DFT results

DFT (LDA) run on AuIrS₂ in No. 166, uniaxial ε_[0001] = +2%, ε⊥ = 0 finished: calculated minimum direct band gap = 1.183 eV
DFT-HSE06 run on Ti2Cr3Mo in R-3m finished: speed of sound (longitudinal, polycrystalline) = 6.789 km s⁻¹, speed of sound (shear waves, polycrystal) = 3.258 km s⁻¹, Debye temperature from elastic constants = 453.7 K
DFT-r2SCAN run on Cs₂K₂ZnP₂ in No. 166 (remark: without LO-TO splitting) finished: ω_max(Γ) = 414 cm^-1
DFT-r2SCAN run on InGaAl₄P₂Bi₄ in No. 8 (remark: doubtful: the gap is so narrow that the bands may be crossed or inverted) finished: calculated E_gap = 0.06 eV